## SrMgTi2O6 [No. 225]
HSE results
remark: doubtful: it includes the strain energy of another functional's geometry
formation energy referenced to the Pm-3m phases of SrTiO3 and MgTiO3: 9.134 meV/atom